Ge on Sb's site in zinc-blende GaSb [F-43m] (with the pure elements as reservoirs) was studied in HSE06 (remark: an unsure finite-size correction; not checked against measurements), where its midgap formation energy equals 0.35 eV, its ground-state defect charge for EF − EV = Eg/2 equals -1 e and its formation energy at the VBM for charge state -1 equals 0.79 eV.